DFT results

Q: What does DFT-HSE06 give for CdSb-type zinc monoantimonide?
A: The calculated E_gap is 0.62 eV.
In the lab, it shows a band gap of 0.56 eV (298 K, from conductivity slope or optical absorption edge, not stated which).

Q: What does DFT-r2SCAN give for Y2Co4AlGe3 (P-4m2)?
A: The Drude plasma energy ħΩ_p is 2.26 eV, the Fermi velocity vF (rms) is 2.08 ×10⁵ m/s, the resistivity–mean free path product (ρλ) is 21.9 ×10⁻¹⁶ Ω m², the ħω_p,min is 1.88 eV, the plasma frequency along the direction where it is highest is 2.43 eV and the figure of merit ρλ along the optimal transport axis is 19.4 ×10⁻¹⁶ Ω m².

Task: estimate the r²SCAN with spin–orbit coupling result for SrCaMg30O32 (P4/mmm).
Answer: spin splitting ΔEVB 0.00 meV, valence-band spin-splitting strength αv 0.00 eV Å, magnitude of the conduction-band spin splitting 0.00 meV and conduction-band spin-splitting constant α 0.00 eV Å

Task: estimate the DFT-r2SCAN result for MgNi2As (Cmcm).
Answer: average net Bader charge per Mg atom 1.62 e, average net Bader charge per Ni atom -0.44 e and average net Bader charge per As atom -0.74 e

Task: estimate the DFT-r2SCAN result for Y4MgZn2Al (R-3m).
Answer: interband ε2 at 3 eV 13 and interband ε2 at 5 eV 4.5

Task: estimate the DFT-r2SCAN result for Sr2MgIn3Sn4 (P-4m2).
Answer: unscreened plasma energy of the conduction electrons 4.96 eV, minimum unscreened plasma energy over polarizations 1.59 eV, lowest bulk plasmon energy 11.38 eV, αs (opaque sample) 39 %, light transmittance τv of a 10 nm layer 15 % and energy width ΔE of the hyperbolic window 0.31 eV

Q: What does DFT-r2SCAN give for InGeO3 (P-31m)?
A: The electron eff. mass (ab plane) is 0.31 m0 and the effective electron mass in the c direction is 0.20 m0.

Q: What does DFT-r2SCAN give for HfZr2NiIr2Al3 (Amm2)?
A: The density of states at the Fermi level is 0.42 per eV per atom.

Task: estimate the r²SCAN+rVV10 result for Tl3YSc2Te6 (C2/m).
Answer: effective mass of electrons 0.89 m0

Q: What does r²SCAN+U give for NpMoO4 (Cmmm)?
A: The volume is 13.3 Å3/atom.

Task: estimate the DFT-r2SCAN result for Hf6ZnBi2 (P-62m).
Answer: volume 21.8 Å3/atom

Q: What does DFT-HSE06 give for AgMoCl4 (C2/c)?
A: The calculated E_gap is 3.07 eV.

Task: estimate the r²SCAN+rVV10 result for ordered La3AsTe1.5S0.5 (C2/m).
Answer: energy width ΔE of the hyperbolic window 0.00 eV and mean imaginary part of the interband dielectric function from 800 to 2500 nm 13

Q: What does r²SCAN+rVV10 give for RbAlBr4 (Pnma)?
A: The mean Rb Bader volume is 31.0 Å^3, the mean Al Bader volume is 5.2 Å^3 and the mean Br Bader volume is 42.8 Å^3.

Task: estimate the DFT-r2SCAN result for La2Pd3Zn6 (P-62m).
Answer: interband ε2 at 3 eV 9.2 and interband ε2 at 5 eV 4.7

Task: estimate the DFT-r2SCAN result for ZrAuZn (P-62m).
Answer: Zr 4d orbital occupancy per atom 3.3, mean energy of the filled zirconium 4d states measured from the Fermi level -2.32 eV, Au 5d orbital occupancy per atom 9.5, mean energy of the filled gold 5d states measured from the Fermi level -5.56 eV, Zn 3d orbital occupancy per atom 10 and mean energy of the filled zinc 3d states measured from the Fermi level -7.40 eV